First-principles data

Calculations on Al2BiSe in #166 with HSE06 yield an average volume per atom of 22.7 Å³ per atom.
Calculations on Pt5AlGe in P4/mmm with LDA yield an average volume per atom of 15.0 Å³ per atom.